DFT results

According to HSE06 ΔSCF on r2SCAN geometries, a Ga atom (with a share of the trapped electrons; neighbours O at 1.85, 1.89 and 1.90 Å; nearest metal In at 2.50 Å; 2.46 Å from the defect) at interstitial H (charge -1; as a hydroxyl; nearest metals Ga at 2.5 Å, Ga at 2.5 Å, In at 2.5 Å, In at 2.6 Å and In at 2.7 Å) in amorphous ternary oxide containing indium and gallium in a mole ratio of 3 to 1 (remark: not checked against measurements; a learned potential made the glass; metals trap two of the electrons, and in HSE06 such forms are almost never as stable as charge +1; without the cell's charged background, about 0.2 eV higher per unit of positive charge) has a ΔE_B(Ga 2p) with respect to the pristine-film Ga average of -0.16 eV.
At the HSE06 ΔSCF on r2SCAN geometries level, a Ga atom (with a share of the trapped electrons; neighbours O at 1.88, 1.89 and 1.92 Å; nearest metal In at 2.74 Å; 1.74 Å from the defect) at an O vacancy (charge 0; the missing O was bonded to 1 In, 1 Ga and 2 Zn; nearest metals In at 1.7 Å, Ga at 1.7 Å, Zn at 2.4 Å, Zn at 2.8 Å and In at 3.6 Å) in amorphous-phase InGaZnO4 (remark: not checked against measurements; a learned potential made the glass) shows a ΔE_B(Ga 2p) with respect to the pristine-film Ga average of -0.45 eV.
According to LAK ΔSCF on r2SCAN geometries, a Ga atom (neighbours O at 1.81, 1.82 and 1.86 Å; H at 1.58 Å; nearest metal Ga at 2.88 Å; 1.58 Å from the defect) at an O vacancy holding one H (charge -1; as H on metal; the missing O was bonded to 3 In and 1 Ga; nearest metals In at 2.0 Å, Ga at 2.1 Å, In at 2.2 Å, In at 2.4 Å and Ga at 3.2 Å) in amorphous ternary oxide containing indium and gallium in a mole ratio of 1 to 1 (remark: not checked against measurements; a learned potential made the glass; it may ionize in a larger cell; metals trap two of the electrons, and in HSE06 such forms are almost never as stable as charge +1; without the cell's charged background, about 0.2 eV higher per unit of positive charge) has a ΔE_B(Ga 2p) with respect to the pristine-film Ga average of -0.22 eV.
At the LAK ΔSCF on r2SCAN geometries level, the nearest metal to an H on metal at an O vacancy holding one H (charge +1) in In-Ga-Zn oxide (amorphous, 2:1:2 metal atomic ratio) (remark: not checked against measurements; a learned potential made the glass; without the cell's charged background, about 0.2 eV higher per unit of positive charge) shows an avg. ΔBE(Ga 2p) (6 Ga sites, vs. mean Ga BE of the defect-free film) of 0.29 eV, a lowest shift in Ga 2p core-electron binding energy (ΔCEBE) among 6 gallium sites, measured from the gallium mean in the defect-free film of 0.11 eV and a maximum ΔE_B(Ga 2p) over 6 Ga-occupied sites, referenced to the mean for Ga in the defect-free film of 0.40 eV.
At the r2SCAN ΔSCF level, a Ga atom (neighbours O at 1.84, 1.86 and 1.88 Å; H at 1.72 and 1.91 Å; nearest metal In at 3.02 Å; 1.72 Å from the defect) at an O vacancy holding two H (charge 0; as two H on metals; the missing O was bonded to 2 In and 2 Ga; nearest metals Ga at 1.7 Å, Ga at 2.2 Å, In at 2.4 Å, In at 2.4 Å and Zn at 3.6 Å) in In-Ga-Zn oxide (amorphous, 4:2:3 metal atomic ratio) (remark: not checked against measurements; a learned potential made the glass) shows a ΔE_B(Ga 2p) with respect to the pristine-film Ga average of 0.17 eV.
At the r2SCAN ΔSCF level, chlorine at the phosphorus position (Cl_P) in 3C-GaP (charge +2, atom: Ga with 3 P at 2.31 Å and 1 Cl at 2.68 Å, 2.7 Å from the defect) (remark: such values missed their lab check, which had only other elements) shows a ΔBE(Ga 2p) vs. defect-free bulk of 1.18 eV, an initial-state Ga 2p binding-energy shift with respect to the pristine crystal of 1.12 eV and a final-state contribution to the Ga 2p core-level shift relative to the perfect crystal of 0.06 eV.
According to r2SCAN ΔSCF, a Ga atom (neighbours O at 1.88, 1.88, 1.95, 1.99 and 2.02 Å; nearest metal Ga at 3.03 Å) in In-Ga-Zn oxide (amorphous, 2:2:1 metal atomic ratio) (quenched sample no. 7, free of defects) (remark: not checked against measurements; a learned potential made the glass) has a ΔE_B(Ga 2p) with respect to the pristine-film Ga average of -0.21 eV.
According to LAK ΔSCF on r2SCAN geometries, a Ga atom (with a share of the trapped electrons; neighbours O at 1.88, 1.88 and 1.93 Å; nearest metal Ga at 2.68 Å; 1.57 Å from the defect) at an O vacancy (charge 0; the missing O was bonded to 2 Ga and 1 Zn; nearest metals Ga at 1.6 Å, Ga at 1.6 Å, Zn at 2.4 Å, Zn at 3.2 Å and Zn at 3.6 Å) in In-Ga-Zn oxide (amorphous, 1:1:2 metal atomic ratio) (remark: not checked against measurements; a learned potential made the glass) has a ΔE_B(Ga 2p) with respect to the pristine-film Ga average of -0.41 eV.
At the LAK ΔSCF on r2SCAN geometries level, a Ga atom (with a share of the trapped electrons; neighbours O at 1.84, 1.86 and 1.89 Å; nearest metal Ga at 2.74 Å; 1.43 Å from the defect) at an O vacancy (charge 0; the missing O was bonded to 2 Ga and 2 Zn; nearest metals Ga at 1.4 Å, Ga at 1.6 Å, Zn at 2.1 Å, Zn at 2.5 Å and Zn at 3.3 Å) in amorphous In-Ga-Zn oxide (In:Ga:Zn = 1:3:6) (remark: not checked against measurements; a learned potential made the glass) shows a ΔE_B(Ga 2p) with respect to the pristine-film Ga average of -0.64 eV.
At the PBEsol ΔSCF on HSE06 geometries level, a Ga atom (bonded to 3 O at 1.82 to 1.87 Å and 1 N at 1.97 Å; bonded to the added N; 6.7 Å into the amorphous InGa3Zn2O8 from the interface) at an O vacancy with added N (charge +1; 6.7 Å into the amorphous InGa3Zn2O8 from the interface) in a stack of a-HfO2-coated a-InGa3Zn2O8 (remark: atoms' shifts narrowly missed their lab check; one small model of the interface; includes a wider rearrangement of the stack) shows a Ga 2p CLS vs. the same atom with the defect absent of 0.10 eV, an initial-state contribution to the Ga 2p core-level shift relative to the same atom without the defect of 0.31 eV and a final-state component of the Ga 2p CLS vs. the same atom in the defect-free cell of -0.21 eV.
According to LAK ΔSCF on r2SCAN geometries, a Ga atom (neighbours O at 1.84, 1.91, 1.97 and 2.01 Å; H at 1.71 Å; nearest metal Ga at 2.85 Å; 1.71 Å from the defect) at an O vacancy holding two H (charge +2; as one H on metal and a hydroxyl; the missing O was bonded to 3 Ga; nearest metals Ga at 1.8 Å, Ga at 1.9 Å, Ga at 2.4 Å, Ga at 3.1 Å and Ga at 3.5 Å) in amorphous-phase Ga2O3 (remark: not checked against measurements; a learned potential made the glass; without the cell's charged background, about 0.2 eV higher per unit of positive charge) has a ΔE_B(Ga 2p) with respect to the pristine-film Ga average of 0.51 eV.
At the r2SCAN ΔSCF level, a Ga atom (neighbours O at 1.83, 1.88 and 1.89 Å; H at 1.58 Å; nearest metal Ga at 2.99 Å; 1.58 Å from the defect) at an O vacancy holding two H (charge 0; as two H on metals; the missing O was bonded to 2 Ga and 1 Zn; nearest metals Ga at 1.7 Å, Zn at 2.0 Å, Ga at 2.0 Å, Ga at 3.1 Å and In at 3.4 Å) in In-Ga-Zn oxide (amorphous, 1:3:2 metal atomic ratio) (remark: not checked against measurements; a learned potential made the glass) shows a ΔE_B(Ga 2p) with respect to the pristine-film Ga average of -0.19 eV.
At the HSE06 ΔSCF on r2SCAN geometries level, Be on Ga's site in wurtzite GaN [P63mc] (charge -1, atom: Ga with 4 N at 1.93 to 1.98 Å, 3.1 Å from the defect) (remark: such values missed their lab check, which had only other elements) shows a ΔBE(Ga 2p) vs. defect-free bulk of -0.47 eV.
According to LAK ΔSCF on r2SCAN geometries, a Ga atom (neighbours O at 1.79, 1.83, 1.92 and 1.93 Å; nearest metal Zn at 2.93 Å; 2.41 Å from the defect) at interstitial H (charge +1; as a hydroxyl; nearest metals Ga at 2.4 Å, Zn at 2.5 Å, Zn at 2.6 Å, Ga at 2.8 Å and Zn at 3.1 Å) in amorphous Ga-Zn oxide (Ga:Zn = 1:2) (remark: not checked against measurements; a learned potential made the glass; without the cell's charged background, about 0.2 eV higher per unit of positive charge) has a ΔE_B(Ga 2p) with respect to the pristine-film Ga average of 0.47 eV.
According to HSE06 ΔSCF on r2SCAN geometries, a Ga atom (neighbours O at 1.83, 1.83, 1.99 and 2.21 Å; H at 1.60 Å; nearest metal Zn at 2.91 Å; 1.6 Å from the defect) at an O vacancy holding one H (charge -1; as H on metal; the missing O was bonded to 2 Ga and 1 Zn; nearest metals Ga at 1.7 Å, Zn at 1.8 Å, Ga at 2.5 Å, Zn at 3.1 Å and Zn at 3.3 Å) in amorphous ternary oxide containing gallium and zinc in a mole ratio of 1 to 5 (remark: not checked against measurements; a learned potential made the glass; metals trap two of the electrons, and in HSE06 such forms are almost never as stable as charge +1; without the cell's charged background, about 0.2 eV higher per unit of positive charge) has a ΔE_B(Ga 2p) with respect to the pristine-film Ga average of -0.22 eV.
At the HSE06 ΔSCF on r2SCAN geometries level, a metal with a share of the trapped electrons at an O vacancy (charge 0) in amorphous In-Ga-Zn oxide (In:Ga:Zn = 1:1:4) (remark: not checked against measurements; a learned potential made the glass; some sites include a lasting rearrangement of the glass) shows an avg. ΔBE(Ga 2p) (8 Ga sites, vs. mean Ga BE of the defect-free film) of -0.32 eV, a lowest shift in Ga 2p core-electron binding energy (ΔCEBE) among 8 gallium sites, measured from the gallium mean in the defect-free film of -0.66 eV, a maximum ΔE_B(Ga 2p) over 8 Ga-occupied sites, referenced to the mean for Ga in the defect-free film of 0.00 eV and a Ga 2p XPS BE shift variability between sites where the probed atom is Ga (1 SD, n = 8) of 0.19 eV.
According to r2SCAN ΔSCF on HSE06 geometries, a Ga atom (bonded to 3 N at 1.96 to 2.00 Å; 1.9 Å from the defect's centre; 1.6 Å into the GaN from the interface at the N face (000-1) of GaN) at an N vacancy (charge 0; spin moment 1 μB; 0.9 Å into the GaN from the interface at the N face (000-1) of GaN) in a stack of epitaxial Al0.25Ga0.75N on GaN(0001) with no misfit strain relaxation (remark: atoms' shifts narrowly missed their lab check; one small model of the interface; the alloy is an ordered stand-in; the mean of any spin-split line) has a Ga 2p CLS vs. the mean BE in the defect-free GaN interior of -0.30 eV.
At the HSE06 ΔSCF on r2SCAN geometries level, the gallium–oxygen complex (Ga_Al–O_N) in wurtzite AlN (charge +1, atom: Ga with 3 N at 1.90 to 1.91 Å and 1 O at 2.09 Å, part of the defect) (remark: such values missed their lab check, which had only other elements) shows a Ga 2p core-level binding energy shift relative to substitutional Ga on the Al site in charge state 0 of 1.19 eV.
According to HSE06 ΔSCF on r2SCAN geometries, a Ga atom (neighbours O at 1.85, 1.86, 1.88 and 2.28 Å; H at 1.66 Å; nearest metal Ga at 2.87 Å; 1.66 Å from the defect) at an O vacancy holding two H (charge 0; as two H on metals; the missing O was bonded to 1 In, 2 Ga and 1 Zn; nearest metals Zn at 1.9 Å, Ga at 2.0 Å, In at 2.2 Å, Ga at 3.0 Å and Ga at 3.2 Å) in amorphous In-Ga-Zn oxide (In:Ga:Zn = 1:2:1) (remark: not checked against measurements; a learned potential made the glass; includes a lasting rearrangement of the glass) has a ΔE_B(Ga 2p) with respect to the pristine-film Ga average of -0.25 eV.
At the PBEsol ΔSCF on HSE06 geometries level, a Ga atom (bonded to 5 O at 1.83 to 2.06 Å; 4.8 Å into the amorphous InGaZnO4 from the interface) in a stack of amorphous SiO2 on an amorphous InGaZnO4 substrate (structural model 2) (remark: atoms' shifts narrowly missed their lab check; one small model of the interface) shows a Ga 2p binding energy shift relative to the average inside the amorphous InGaZnO4 of 0.17 eV, an initial-state (IS) term of the Ga 2p core-level shift (CLS) with the mean line inside the amorphous InGaZnO4 taken as zero of 0.16 eV and a ΔBE(Ga 2p) from final-state screening (vs. a-InGaZnO4 interior average) of 0.01 eV.
At the HSE06 ΔSCF on r2SCAN geometries level, a Ga atom (neighbours O at 1.86, 1.97, 1.99 and 1.99 Å; H at 1.62 Å; nearest metal Ga at 2.69 Å; 1.62 Å from the defect) at an O vacancy holding one H (charge -1; as H on metal; the missing O was bonded to 3 Ga; nearest metals Ga at 1.8 Å, Ga at 2.4 Å, Ga at 2.5 Å, Ga at 2.6 Å and Zn at 3.0 Å) in amorphous ternary oxide containing gallium and zinc in a mole ratio of 2 to 1 (remark: not checked against measurements; a learned potential made the glass; metals trap two of the electrons, and in HSE06 such forms are almost never as stable as charge +1; without the cell's charged background, about 0.2 eV higher per unit of positive charge) shows a ΔE_B(Ga 2p) with respect to the pristine-film Ga average of -0.89 eV.
At the HSE06 ΔSCF on r2SCAN geometries level, a Ga atom (with a share of the trapped electrons; neighbours O at 1.89, 1.93, 2.01 and 2.31 Å; nearest metal Zn at 2.73 Å; 1.78 Å from the defect) at an O vacancy (charge 0; the missing O was bonded to 1 In, 1 Ga and 2 Zn; nearest metals In at 1.5 Å, Ga at 1.8 Å, Zn at 1.8 Å, Zn at 2.8 Å and Ga at 3.7 Å) in In-Ga-Zn oxide (amorphous, 2:1:1 metal atomic ratio) (remark: not checked against measurements; a learned potential made the glass) shows a ΔE_B(Ga 2p) with respect to the pristine-film Ga average of -0.07 eV.
According to PBEsol ΔSCF on r2SCAN geometries, the gallium–carbon complex (Ga_Si–C_i) in diamond cubic Si [Fd-3m] (charge -1, atom: Ga with 4 Si at 2.40 to 2.60 Å, part of the defect) (remark: such values missed their lab check, which had only other elements; one k-point can split like atoms by about 0.3 eV) has a Ga 2p core-level binding energy shift relative to substitutional Ga on the Si site in charge state -1 of 0.42 eV.
At the r2SCAN ΔSCF level, a Ga atom (with a share of the trapped electrons; neighbours O at 1.93, 1.95 and 1.99 Å; nearest metal Zn at 2.51 Å; 1.77 Å from the defect) at an O vacancy holding one H (charge -1; as H on metal; the missing O was bonded to 1 In, 2 Ga and 1 Zn; nearest metals Zn at 1.5 Å, Ga at 1.8 Å, Ga at 2.1 Å, Zn at 2.6 Å and In at 3.6 Å) in In-Ga-Zn oxide (amorphous, 2:3:1 metal atomic ratio) (remark: not checked against measurements; a learned potential made the glass; metals trap two of the electrons, and in HSE06 such forms are almost never as stable as charge +1; without the cell's charged background, about 0.2 eV higher per unit of positive charge) shows a ΔE_B(Ga 2p) with respect to the pristine-film Ga average of -0.98 eV.
At the HSE06 ΔSCF on r2SCAN geometries level, a Ga atom (neighbours O at 1.88, 1.94, 1.97 and 1.98 Å; H at 1.68 Å; nearest metal Ga at 2.81 Å; 1.68 Å from the defect) at interstitial H (charge -1; as H on metal; nearest metals Ga at 1.7 Å, Ga at 2.0 Å, Ga at 2.5 Å, Zn at 2.9 Å and Ga at 3.1 Å) in amorphous ternary oxide containing gallium and zinc in a mole ratio of 5 to 1 (remark: not checked against measurements; a learned potential made the glass; usually not the lowest form at this charge; without the cell's charged background, about 0.2 eV higher per unit of positive charge) shows a ΔE_B(Ga 2p) with respect to the pristine-film Ga average of -0.31 eV.